When the (3 3 10)[1-10] symmetric tilt grain boundary in C11b MoSi2 is calculated with DFT (r2SCAN) (remark: not checked against measurements), the grain boundary energy is 2.163 J/m² and the excess volume per area is 0.26 Å.
We ran r2SCAN+rVV10 on an adsorbed rhodium cluster of 4 atoms on the clean Ti-terminated TiN(111) surface (most stable configuration found, no reaction with the surface) (remark: this method missed its lab check; a larger cell may hold a lower, longer shape; the slab's magnetism may be an artefact) and found that its energy per atom relative to the bulk metal is -0.59 eV, its binding energy per atom against free atoms (positive if bound) is 6.38 eV and its energy to split into adsorbed clusters of 2 and 2 atoms is 0.45 eV.
When RuAl (ruthenium aluminide) (Pm3̄m) (uniaxial deformation normal to the (100) planes, Poisson effect suppressed) is calculated with RPBE, the true tensile stress (at 1.2% tensile strain) is 3.45 GPa, the true tensile stress (at 3% tensile strain) is 8.11 GPa, the true tensile stress (at 6% tensile strain) is 14.7 GPa, the true tensile stress (at 9% tensile strain) is 20.0 GPa, the true tensile stress (at 12% tensile strain) is 24.4 GPa and the true tensile stress (at 15% tensile strain) is 27.8 GPa.
We ran ωB97M-V//PBE0-D3(BJ) on the gas-phase reaction [B(vinyl)3]2 → 2 B(vinyl)3 (remark: not checked against measurements; the dimer is a loose pair) and found that its dissociation enthalpy at 298 K is 18.5 kJ/mol, its Gibbs energy of reaction at 298 K and 1 bar is -26 kJ/mol, its Gibbs energy of reaction at 500 K and 1 bar is -59 kJ/mol and its Gibbs energy of reaction at 700 K and 1 bar is -92 kJ/mol.
When the aqueous equilibrium [Bi(H2O)8]³⁺ + Cl⁻ ⇌ [BiCl(H2O)7]²⁺ + H2O is calculated with ωB97M-V/SMD//B3LYP-D4 with 12 explicit outer waters plus a DLPNO-CCSD(T) correction found without them (remark: the same calculation in ωB97M-V/SMD missed its lab check; the method's mean absolute error on like measurements is 2.3 log units), the log10 of the binding constant at 25 °C is 3.3.
We ran HSE06 on r2SCAN geometries on a Ga atom (bonded to 4 O at 1.84 to 1.95 Å) in amorphous In-Ga-Zn oxide (In:Ga:Zn = 2:3:1) (defect-free, quenched sample 2) (remark: such values missed their lab check; a learned potential made the glass; the sign means little, as η is near 1) and found that its quadrupole coupling C_Q of ⁷¹Ga is 22.0 MHz.
We ran DFT-PBEsol on pseudomorphic copper on iron (100) (remark: the same calculation in r2SCAN+rVV10 missed its lab check on wetting) and found that its energy per atom to add monolayer 1 from the unstrained bulk metal (negative if it wets) is -0.19 eV, its energy per atom to add monolayer 2 from the unstrained bulk metal is 0.04 eV, its energy per atom to add monolayer 3 from the unstrained bulk metal is 0.02 eV, its change in surface energy from the first monolayer, against the bulk metal is -0.39 J/m², its binding energy per atom of the first monolayer against free atoms (positive if bound) is 4.26 eV and its energy per atom to bury the first monolayer under the substrate's top layer is 0.83 eV.
We ran DFT (r2SCAN) on Pt in an interstitial position (Ptᵢ) in beta-silicon nitride (net charge 0 e) (remark: such values missed their lab check) and found that its initial-state N 1s binding-energy shift from the perfect crystal (mean over 3 atoms 2.4 Å from the defect's centre) is 0.76 eV and its initial-state N 1s binding-energy shift from the perfect crystal (mean over 6 atoms 2.9 Å from the defect's centre) is 0.04 eV.
When β-molybdenum monoboride (Cmcm) is calculated with RPBE (remark: not checked against measurements), the Fermi surface area summed over both spins is 41.9 Å⁻², the mean Fermi velocity is 6.46 ×10⁵ m/s and the density of states at the Fermi level is 0.475 states/(eV atom).
When an Al atom (bonded to 6 O at 1.86 to 2.15 Å; 3.0 Å into the amorphous Al2O3 from the interface) in a stack of Al₂O₃/In₀.₅Ga₀.₅As(001) stack (As-terminated substrate) is calculated with PBEsol ΔSCF on HSE06 geometries (remark: atoms' shifts narrowly missed their lab check; one small model of the interface; the alloy is an ordered stand-in; the frozen core made Al's shifts 12% off in test molecules), the core-level Al 2p binding-energy shift (relative to the mean line inside the amorphous Al2O3) is -0.19 eV, the initial-state part of the Al 2p shift (relative to the mean line inside the amorphous Al2O3) is -0.04 eV and the final-state (screening) part of the Al 2p shift (relative to the mean line inside the amorphous Al2O3) is -0.15 eV.
We ran HSEsol on a vacancy of Mg next to interstitial H in MgO (Fm-3m) (in its lowest form at each charge) (remark: the supercell may bias an open shell's anisotropy; not checked against measurements) and found that its slope of the formation energy with tensile biaxial strain in the (001) plane (charge 0, minimum over orientations) is -79 meV/%, its slope of the formation energy with tensile biaxial strain in the (001) plane (charge 0, maximum over orientations) is 3 meV/%, its slope of the formation energy with tensile strain under uniaxial stress along [110] (charge 0, minimum over orientations) is -37 meV/% and its slope of the formation energy with tensile strain under uniaxial stress along [110] (charge 0, maximum over orientations) is 1 meV/%.
When a free-standing 0.44 nm thick (100) film of CoSi2 (Fm-3m) (3 atomic layers, both faces Si-terminated) is calculated with DFT (r2SCAN), the density of states at the Fermi level is 0.492 states/(eV atom).
When the reaction [C6H13S]* + MoCl5 → Cl* + [C6H13S]MoCl4 at a full inhibitor layer of hexanethiol (bound by HexSH + OH* → C6H13S* + H2O; 4.5 per nm²), less one molecule per cell, on a-Al₂O₃ slab with 7.2 surface OH per nm² (slab cell with a surface area of 1.11 nm²) is calculated with rev-vdW-DF2//r2SCAN+rVV10 (remark: not checked against measurements; in the adsorbed product the ligand only bridges to the surface; one patch of a glass that a learned potential made; the slab has a lower form), the reaction energy (from the separated reactants to the adsorbed products) is -1.45 eV.
When one impact of a neutral 25 eV Ar atom on bare monoclinic HfO2(-111) (incident along the normal, aimed at a point 0.1 Å from the highest atom, which is O, on a line that passes 0.10 Å from O at the top and 1.82 Å from Hf 0.9 Å below the top, slab at 0 K) is calculated with r2SCAN molecular dynamics (remark: one trajectory, not a mean), the kinetic energy of the atoms that stay (at the run's end, after 311 fs) is 6.69 eV, the gain in potential energy (at the run's end, after 311 fs) is 11.45 eV and the energy carried off by the damping that stands for the surrounding solid (at the run's end, after 311 fs) is 6.73 eV.
We ran DFT (r2SCAN) on wurtzite Al₀.₈₃Sc₀.₁₇N doped with 2.08% Y on the cation sites (relaxed lattice parameters and positions (zero stress), one Al₃₉Sc₈YN₄₈ SQS, no configurational averaging) and found that its longitudinal sound speed along c at open circuit is 9.69 km/s.
We ran LC-ωPBE-D3(BJ)/SMD//B3LYP-D4 on the aqueous reaction of H₃PO₄ with Si(NHSiH₃)₂(NH₂)–NHSiH₃ (a molecular model of silicon nitride) to cleave the Si–N linkage (1 M etchant, 3 more waters treated explicitly, associative channel) (remark: this method missed its lab check; the change with temperature is unreliable; ωB97M-V's Si-N barriers are far below those from measured etch rates) and found that its log10 of the Eyring rate per bond in s⁻¹ (80 °C, 1 mol/L of etchant) is 7.6 and its log10 of the Eyring rate per bond in s⁻¹ (160 °C, 1 mol/L of etchant) is 7.2.
We ran ωB97M-V//ωB97X-D3(BJ) on gaseous PtMe3⁻ (anion of: trimethylplatinum) and found that its ground-state spin multiplicity is 1.
When wz-AlN:Sr,Sn with 8.33% Sr and 8.33% Sn as percentages of all cation sites (relaxed lattice parameters and positions (zero stress), one Al₄₀Sr₄Sn₄N₄₈ SQS, no configurational averaging) is calculated with hybrid DFT (HSE06) (remark: the same calculation in r2SCAN+rVV10 missed its lab check), the electromechanical coupling kt² is 5.4 %.
We ran optB88-vdW//rev-vdW-DF2 on the reaction SiCl2CH3* → SiClCH3* + Cl* on Ru/Si-terminated CsCl-type RuSi(110) (remark: the same calculation in rev-vdW-DF2 missed its lab check) and found that its activation barrier from the adsorbed reactant is 0.73 eV.
We ran r2SCAN ΔSCF on r2SCAN+rVV10 geometries on a surface O atom (bonded to 3 Zr, and to Mo of the adsorbate; 0.9 Å below the adsorbate-free surface's top heavy atom) beside intact adsorbed MoO2Cl2 on bare (1̄11) surface of monoclinic ZrO₂ (surface coverage 0.75 nm⁻²) (remark: its lab check passed, but had no case like this; at best metastable, as a reacted form is lower) and found that its core-level O 1s binding energy (from the vacuum level of the adsorbate-free surface, calibrated to one measured line) is 534.71 eV, its core-level O 1s binding-energy shift (relative to the substrate's own line) is -0.43 eV, its initial-state part of the O 1s shift (relative to the substrate's own line) is -0.45 eV and its final-state (screening) part of the O 1s shift (relative to the substrate's own line) is 0.02 eV.
When the gas-phase reaction Ir(acac)(CO)2 → Ir(CO)2 + acac (acac: acetylacetonato) is calculated with PBE0-D3(BJ), the Ir-O distance to the leaving ligand in the reactant is 2.024 Å, the total Wiberg-Mayer bond order to the leaving ligand is 0.68, the Bader charge on the leaving ligand in the reactant is -0.58 e and the electronic dissociation energy to unrelaxed fragments is 595 kJ/mol.
We ran DFT (r2SCAN) on the Mg-Ga pair (Mg_{Ga}–Gaᵢ) in β-gallium oxide (charge +2, on the Ga site with 4 O at 1.84 to 1.87 Å and the Ga site with 6 O at 1.94 to 2.07 Å, atom: Mg with 6 O at 1.85 to 2.46 Å and 1 Ga at 2.55 Å, part of the defect) and found that its Bader charge of Mg (ground state) is 1.67 e.
We ran r2SCAN+rVV10 on the reaction SiH2Cl2(g) → SiHCl2* + H* (dissociative adsorption) at facing atoms of two dimer rows (bare Si and bare Si) on clean Si(001)-2x1 (lateral cell area of 2.36 nm²) and found that its Si-Si distance at the transition state (a bond that the reaction forms) is 3.01 Å, its H-Si distance at the transition state (a bond that the reaction forms) is 1.74 Å, its Si-H distance at the transition state (a bond that the reaction breaks) is 1.63 Å and its lower bound on the transition state's imaginary frequency is 137 cm-1.
We ran LAK on r2SCAN geometries on an O atom (bonded to 1 In, 1 Ga and 1 Zn; to 2 In, 1 Ga and 1 Zn without the defect; 1.93 Å from the defect) at an O vacancy holding two H (charge +2; as one H on metal and a hydroxyl; the missing O was bonded to 2 In and 2 Zn; nearest metals Zn at 1.9 Å, In at 2.2 Å, In at 2.2 Å, Zn at 2.6 Å and Zn at 3.5 Å) in amorphous indium gallium zinc oxide with an atomic ratio of In:Ga:Zn = 2:1:1 (remark: such values missed their lab check; a learned potential made the glass; the sign means little, as η is near 1) and found that its quadrupole coupling C_Q of ¹⁷O is -3.37 MHz.